Computed values

## low-cristobalite SiO$_2$(101) carrying 4.9 single (Q³) SiOH groups per 100 Å², reaction Al-O-H* + SiH(NMe2)3 → Al-O-SiH(NMe2)2* + HNMe2 (next cycle's ligand exchange; following O-H* + AlMe3 → O-AlMe2* + CH4 and then O-AlMe2* + H2O → O-AlMe(OH)* + CH4 and then O-AlMe(OH)* + H2O → O-Al(OH)2* + CH4; the grafted Al is bonded to one O and one OH of the surface), simulation cell of area 1.63 nm²
r2SCAN+rVV10 results
remark: the starting surface has a lower form
length of the new silicon–oxygen bond in the reaction product: 1.64 Å
length of the new hydrogen–oxygen bond in the reaction product: 0.98 Å

## AlH$_2$* → AlH* + H*, Al/Cu-terminated θ-CuAl$_2$(101)
RPBE//rev-vdW-DF2 results
remark: this method puts whole depositions too far uphill
ΔE$_{rxn}$ (species adsorbed separately): -0.23 eV

## a shorted capacitor of polar (Pca21) Hf0.5Zr0.5O2 (111) between Ru(0001) electrodes, 6 cation planes thick, ordered alloy, hcp Ru strained to fit the film, abrupt single-domain model, polarization counted from cubic fluorite, with W in place of the metal of the electrode's first plane at its top interface
LDA on r2SCAN+rVV10 geometries results
remark: not checked against measurements; such voltages were far off in lab checks, mostly with the wrong sign
built-in voltage V$_{bi}$ (top minus bottom electron barrier, D = 0): -0.43 V

## diffusion of C along the Ir(111)–TaN(0001) coincidence boundary, with N-terminated WC-type TaN, surface cell ratio 16:13, misorientation 13.9°, ε1 = 2.7% and ε2 = 2.7% in TaN
PBEsol results
remark: the same calculation in r2SCAN missed its lab check; an idealized interface
activation energy for migration of interstitial C along [-101]: 1.22 eV
activation energy for migration of interstitial C along [1-21]: 1.22 eV